Calculated properties

* Au3Cd5 (space group #15), zinc dopant on a cadmium site (ZnCd) (6-fold site), 1 out of 20: optPBE-vdW near-Fermi-level density of states (DOS, window half-width ≈ 0.4 eV) 0.260 states/eV per atom
* Na2CN2(0 1 0) (space group #12), 4.9 Å thick: DFT-HSE06 electron affinity 1.28 eV